Formula  Space group  Case  Theory  Result
(100)-oriented alpha-tungstia surface  P4/ncc  top layer half a plane of WO, then O  DFT (r2SCAN)  filled surface-state position with respect to the VB maximum 0.13 eV; directionally averaged tensile surface stress 0.7 N/m
(001)-oriented YPS surface  Pnma  top layer S, then S and Y  DFT (r2SCAN)  directionally averaged tensile surface stress 2.9 N/m